Calculations on the reaction Mo(PhEt)* + O* → Mo* + cyclo[C(CH2CH3)(O)CHCHCHCHCH]* on Mo(110) (PhEt: ethylbenzene) with harmonic transition-state theory on rev-vdW-DF2 (remark: this method missed its lab check on barriers; the saddle is only one stage's, and another may be higher; the barrier may be far too high, as the path may not begin at the reactant's lowest pose; DFT didn't follow the whole path) yield a log10 of the forward rate constant in s⁻¹ (200 °C, per site at unit coverages) of -18.4, a log10 of the forward rate constant in s⁻¹ (300 °C, per site at unit coverages) of -13.0, a log10 of the forward rate constant in s⁻¹ (400 °C, per site at unit coverages) of -9.3 and a log10 of the backward rate constant in s⁻¹ (300 °C, per site at unit coverages) of 3.5.
Calculations on CH2CO(a) → CH2(a) + CO(a) on the tungsten (110) surface with harmonic transition-state theory on rev-vdW-DF2 (remark: this method missed its lab check on barriers) yield a log10 of the forward rate constant in s⁻¹ (200 °C) of 6.1, a log10 of the forward rate constant in s⁻¹ (300 °C) of 7.3, a log10 of the forward rate constant in s⁻¹ (400 °C) of 8.2, a log10 of the backward rate constant in s⁻¹ (300 °C, per site at unit coverages) of 4.4 and a log10 of the reaction probability per collision from the gas (300 °C) of 0.0.
With harmonic transition-state theory on r2SCAN+rVV10//rev-vdW-DF2, we obtain for the dissociation of adsorbed SiCl3N(CH3)2 into adsorbed N(CH3)2 and SiCl3 on the Si-terminated NiSi2(111) surface (remark: the same calculation in rev-vdW-DF2 missed its lab check on barriers; only an estimate, as no saddle converged; further bonds break past the saddle) a log10 of the forward rate constant in s⁻¹ (200 °C) of 3.2, a log10 of the forward rate constant in s⁻¹ (300 °C) of 4.5, a log10 of the forward rate constant in s⁻¹ (400 °C) of 5.5, a log10 of the backward rate constant in s⁻¹ (300 °C, per site at unit coverages) of -3.4 and a log10 of the reaction probability per collision from the gas (300 °C) of -7.9.
Calculations on cyclo[CH(O)CH2CH2CHCHCH]* + * → cyclo[CH(O)CH2CHCHCHCH]* + H* over Ru(10-15) with harmonic transition-state theory on rev-vdW-DF2 (remark: this method missed its lab check on barriers) yield a log10 of the forward rate constant in s⁻¹ (200 °C) of 12.0, a log10 of the forward rate constant in s⁻¹ (300 °C) of 12.2, a log10 of the forward rate constant in s⁻¹ (400 °C) of 12.3 and a log10 of the backward rate constant in s⁻¹ (300 °C, per site at unit coverages) of 6.7.
With harmonic transition-state theory on r2SCAN+rVV10//rev-vdW-DF2, we obtain for the reaction HCHO* → CH2* + O* on Al-terminated Al3Ta(110) (remark: the same calculation in rev-vdW-DF2 missed its lab check on barriers) a log10 of the forward rate constant in s⁻¹ (200 °C) of 10.5, a log10 of the forward rate constant in s⁻¹ (300 °C) of 11.0, a log10 of the forward rate constant in s⁻¹ (400 °C) of 11.4, a log10 of the backward rate constant in s⁻¹ (300 °C, per site at unit coverages) of -2.7 and a log10 of the reaction probability per collision from the gas (300 °C) of 0.0.
Calculations on the reaction Ir(C2H4)(Cp)* → Ir(Cp)* + C2H4* on Ir(111) with harmonic transition-state theory on RPBE//rev-vdW-DF2 (remark: the barrier may be far too high, as the path may not begin at the reactant's lowest pose) yield a log10 of the forward rate constant in s⁻¹ (200 °C) of 6.2, a log10 of the forward rate constant in s⁻¹ (300 °C) of 7.6, a log10 of the forward rate constant in s⁻¹ (400 °C) of 8.5 and a log10 of the backward rate constant in s⁻¹ (300 °C, per site at unit coverages) of -0.7.
Calculations on CH3CH(CH3)NCCH3(a) → CH3CH(CH3)NCCH2(a) + H(a) on NiAl(110)-Al/Ni with harmonic transition-state theory on optB88-vdW//rev-vdW-DF2 (remark: the same calculation in rev-vdW-DF2 missed its lab check on barriers) yield a log10 of the forward rate constant in s⁻¹ (200 °C) of 0.7, a log10 of the forward rate constant in s⁻¹ (300 °C) of 2.7, a log10 of the forward rate constant in s⁻¹ (400 °C) of 4.0 and a log10 of the backward rate constant in s⁻¹ (300 °C, per site at unit coverages) of 5.9.
With harmonic transition-state theory on optB88-vdW//rev-vdW-DF2, we obtain for the reaction CH3CO* → CH3* + CO* on Rh(111) (remark: the same calculation in rev-vdW-DF2 missed its lab check on barriers) a log10 of the forward rate constant in s⁻¹ (200 °C) of 0.9, a log10 of the forward rate constant in s⁻¹ (300 °C) of 2.9, a log10 of the forward rate constant in s⁻¹ (400 °C) of 4.4 and a log10 of the backward rate constant in s⁻¹ (300 °C, per site at unit coverages) of -0.8.
Calculations on the Langmuir–Hinshelwood step IrCl(CO)3(a) + Al(a) → Ir(CO)3(a) + AlCl(a) on the Al/Ir-terminated (110) face of IrAl with harmonic transition-state theory on optB88-vdW//rev-vdW-DF2 (remark: the same calculation in rev-vdW-DF2 missed its lab check on barriers; only an estimate, as no saddle converged) yield a log10 of the forward rate constant in s⁻¹ (200 °C, per site at unit coverages) of 13.0, a log10 of the forward rate constant in s⁻¹ (300 °C, per site at unit coverages) of 13.1, a log10 of the forward rate constant in s⁻¹ (400 °C, per site at unit coverages) of 13.1 and a log10 of the backward rate constant in s⁻¹ (300 °C, per site at unit coverages) of -2.9.
With harmonic transition-state theory on optB88-vdW//rev-vdW-DF2, we obtain for H transfer to the surface (Si2H6* → SiH3SiH2* + H*) on the Si-terminated (112) slab of tetragonal MoSi2 with a preadsorbed O layer of 7.3 atoms nm⁻² (supercell area of 1.24 nm²) (remark: the same calculation in rev-vdW-DF2 missed its lab check on clean surfaces' barriers; the surface itself rearranges; the layer rearranges into a lower form than its reference; the layer has a lower arrangement that the search missed; counts from the reactant's rearranged layer; may include a further rebuilding of the surface; a lower path may have been missed) a log10 of the forward rate constant in s⁻¹ (200 °C) of 8.0, a log10 of the forward rate constant in s⁻¹ (300 °C) of 8.8, a log10 of the forward rate constant in s⁻¹ (400 °C) of 9.4 and a log10 of the backward rate constant in s⁻¹ (300 °C, per site at unit coverages) of 3.0.
Calculations on loss of the CH3CH(CH3)NC(CH3)NC(CH3)CH3 ligand from Cu(CH3CH(CH3)NC(CH3)NC(CH3)CH3)* to the Cu(111) surface, leaving Cu* with harmonic transition-state theory on rev-vdW-DF2 (remark: this method missed its lab check on barriers) yield a log10 of the forward rate constant in s⁻¹ (200 °C) of -0.9, a log10 of the forward rate constant in s⁻¹ (300 °C) of 1.1, a log10 of the forward rate constant in s⁻¹ (400 °C) of 2.5 and a log10 of the backward rate constant in s⁻¹ (300 °C, per site at unit coverages) of 10.3.
Calculations on cleavage of hydrogen from surface-bound CH2C, with CHC and H both staying adsorbed, on tetragonal WSi2(112) terminated by silicon with harmonic transition-state theory on r2SCAN+rVV10//rev-vdW-DF2 (remark: the same calculation in rev-vdW-DF2 missed its lab check on barriers; the surface itself rearranges) yield a log10 of the forward rate constant in s⁻¹ (200 °C) of 2.9, a log10 of the forward rate constant in s⁻¹ (300 °C) of 4.7 and a log10 of the forward rate constant in s⁻¹ (400 °C) of 5.9.
Calculations on the breakup of surface-bound CH3NCH into surface-bound CH3NC and H fragments on (021)-oriented, Si-terminated C49 TiSi2 (crystal axes chosen so that a < c < b) with harmonic transition-state theory on RPBE//rev-vdW-DF2 yield a log10 of the forward rate constant in s⁻¹ (200 °C) of 3.8, a log10 of the forward rate constant in s⁻¹ (300 °C) of 5.3, a log10 of the forward rate constant in s⁻¹ (400 °C) of 6.4 and a log10 of the backward rate constant in s⁻¹ (300 °C, per site at unit coverages) of 9.3.
With harmonic transition-state theory on optB88-vdW//rev-vdW-DF2, we obtain for SiBr3_ads → SiBr2_ads + Br_ads on silicon-terminated Mo3Si(110) (remark: the same calculation in rev-vdW-DF2 missed its lab check on barriers) a log10 of the forward rate constant in s⁻¹ (200 °C) of 10.6, a log10 of the forward rate constant in s⁻¹ (300 °C) of 11.0, a log10 of the forward rate constant in s⁻¹ (400 °C) of 11.2 and a log10 of the backward rate constant in s⁻¹ (300 °C, per site at unit coverages) of 11.2.
Calculations on the reaction MoO(NH3)Cl* → MoO(NH2)Cl* + H* on Mo/N-terminated β-Mo2N(001) with harmonic transition-state theory on r2SCAN+rVV10//rev-vdW-DF2 (remark: the same calculation in rev-vdW-DF2 missed its lab check on barriers) yield a log10 of the forward rate constant in s⁻¹ (200 °C) of 1.8, a log10 of the forward rate constant in s⁻¹ (300 °C) of 3.6, a log10 of the forward rate constant in s⁻¹ (400 °C) of 4.9 and a log10 of the backward rate constant in s⁻¹ (300 °C, per site at unit coverages) of -1.6.
With harmonic transition-state theory on rev-vdW-DF2, we obtain for the formation of 2 boron adatoms from adsorbed B2 on silicon-terminated PtSi(011) in the b < a < c cell setting (remark: this method missed its lab check on barriers; the saddle has no imaginary mode on a rigid slab; the barrier may be too low, as DFT didn't follow the whole path) a log10 of the forward rate constant in s⁻¹ (200 °C) of -1.1, a log10 of the forward rate constant in s⁻¹ (300 °C) of 1.3, a log10 of the forward rate constant in s⁻¹ (400 °C) of 3.0 and a log10 of the backward rate constant in s⁻¹ (300 °C, per site at unit coverages) of 7.0.